With r²SCAN on HSE06 geometries, we obtain for a substitutional La impurity at the Hf site (La_Hf) in o-hafnium dioxide (space group Pca2₁, no. 29) (charge +1, spin 1, about C1 symmetry, nucleus: La with 8 O at 2.28 to 3.03 Å, part of the defect, 4.7 Å from the atom with the most spin) (remark: a lower, rearranged state exists; the defect's images may have set the spin's place; the electron may be partly the host's own) a net spin on the atom (in its Voronoi cell) of 0.046 electrons.
With r²SCAN on HSE06 geometries, we obtain for Mg on Si's site next to P on C's site in 4H-SiC (space group P63mc) (4H polytype, charge +1, spin 1, on the quasi-cubic site of C and the quasi-cubic site of Si, about Cs symmetry, nucleus: C with 4 Si at 1.87 to 1.90 Å, 2.84 Å from the atom with the most spin, mean of 2 alike) a net spin on the atom (in its Voronoi cell) of 0.078 electrons.